Task: estimate the DFT-PBE result for cubic SrMgFeH<sub>6</sub> (F-43m).
Answer: mean electron effective mass 0.94 electron masses

Task: estimate the SCAN result for rock-salt LiCl (Fm-3m).
Answer: mean electron effective mass 0.47 electron masses